First-principles data

Nb<sub>3</sub>Ni<sub>3</sub>Ga<sub>2</sub> (130) (space group Cmcm), no spin / r²SCAN / surface energy per unit area 2.1 J/m^2